{"formula": "Zn2As2O7", "sg": "C2/c", "case": "(001) surface", "xc": "r²SCAN", "surface energy [J/m2]": 0.71}
{"formula": "Al5Re3Sm4 (010)", "sg": "Amm2", "xc": "r²SCAN", "surface energy [J/m2]": 1.53}
{"formula": "MnNi3O6 (0001)", "sg": "R3", "xc": "r²SCAN", "surface energy [J/m2]": 1.04}
{"formula": "AuInO2 (01-15)", "sg": "R-3m", "xc": "r2SCAN+rVV10", "surface energy [J/m2]": 1.22}
{"formula": "PaTa (101)", "sg": "P4/nmm", "xc": "r²SCAN", "surface energy [J/m2]": 1.95}
{"formula": "Sr4PtBO3N", "sg": "P4/nmm", "case": "(112) surface", "xc": "r2SCAN+rVV10", "surface energy [J/m2]": 0.93}
{"formula": "Pd4Pt2Au3Bi", "sg": "I4/mmm", "case": "(101) surface", "xc": "r2SCAN+rVV10", "surface energy [J/m2]": 1.69}
{"formula": "B2KNaO10Te2 (210)", "sg": "Pna2_1", "xc": "r²SCAN", "surface energy [J/m2]": 1.05}
{"formula": "barium metaniobate (201)", "sg": "C222_1", "xc": "r²SCAN", "surface energy [J/m2]": 0.98}
{"formula": "Mg3Zn5Hf4O16", "sg": "P2", "case": "(100) surface", "xc": "r²SCAN", "surface energy [J/m2]": 2.33}
{"formula": "Ca4Ga6O13 (110)", "sg": "I-43m", "xc": "r²SCAN", "surface energy [J/m2]": 1.10}
{"formula": "BaBiBr2ISr2 (101)", "sg": "P4/mmm", "xc": "r²SCAN", "surface energy [J/m2]": 0.37}
{"formula": "thorium monocarbide (10-12)", "sg": "P6_3/mmc", "xc": "r²SCAN", "surface energy [J/m2]": 1.17}
{"formula": "Bi4O4Se3 (213)", "sg": "Amm2", "xc": "r2SCAN+rVV10", "surface energy [J/m2]": 0.58}
{"formula": "PbS4SnTa2 (0001)", "sg": "P3m1", "xc": "r2SCAN+rVV10", "surface energy [J/m2]": 0.21}
{"formula": "Y10Ga2TeS7", "sg": "Pm", "case": "(10-3) surface", "xc": "GGA-PBEsol", "surface energy [J/m2]": 0.72}
{"formula": "Cd7Mg13Se35SnZn14 (010)", "sg": "P1", "xc": "r²SCAN", "surface energy [J/m2]": 0.40}
{"formula": "Cu2KSi2 (102)", "sg": "I4/mmm", "xc": "r²SCAN", "surface energy [J/m2]": 0.54}
{"formula": "NiSn2 (211)", "sg": "Fm-3m", "case": "NM calculation", "xc": "r²SCAN", "surface energy [J/m2]": 0.79}
{"formula": "B2 RhGa", "sg": "Pm-3m", "case": "(110) surface", "xc": "r²SCAN", "surface energy [J/m2]": 1.29}
{"formula": "ScTaN2", "sg": "P63/mmc", "case": "(10-11) surface", "xc": "r²SCAN", "surface energy [J/m2]": 2.56}
{"formula": "Ga16NiO40Sn6Ti (021)", "sg": "P1", "case": "NM calculation", "xc": "r²SCAN", "remark": "may be polar", "surface energy [J/m2]": 1.07}
{"formula": "Ni4GeAs", "sg": "Pmn21", "case": "(021) surface, no spin", "xc": "r²SCAN", "surface energy [J/m2]": 1.17}
{"formula": "Hf2N", "sg": "Pnnm", "case": "(011) surface", "xc": "r²SCAN", "surface energy [J/m2]": 2.42}
{"formula": "BaCu3O4 (111)", "sg": "Cmmm", "xc": "r2SCAN+U+rVV10", "surface energy [J/m2]": 0.85}
{"formula": "O3PtSr2 (110)", "sg": "Pmm2", "xc": "r2SCAN+rVV10", "surface energy [J/m2]": 1.62}
{"formula": "Sc2O3", "sg": "R-3c", "case": "(10-14) surface", "xc": "r²SCAN", "surface energy [J/m2]": 1.66}
{"formula": "Ac3Cu4Si4", "sg": "Immm", "case": "(001) surface", "xc": "GGA-PBEsol", "surface energy [J/m2]": 0.50}
{"formula": "Sc3TiRh4SbTe3", "sg": "P-43m", "case": "(110) surface", "xc": "r2SCAN+rVV10", "surface energy [J/m2]": 1.45}
{"formula": "CdInAsTe", "sg": "Pmn21", "case": "(100) surface", "xc": "r²SCAN", "surface energy [J/m2]": 0.40}
{"formula": "vanadium dioxyfluoride (001)", "sg": "P2_1/c", "xc": "r2SCAN+U+rVV10", "surface energy [J/m2]": 0.34}
{"formula": "Al16Co7Ti6 (311)", "sg": "Fm-3m", "xc": "r²SCAN", "surface energy [J/m2]": 2.16}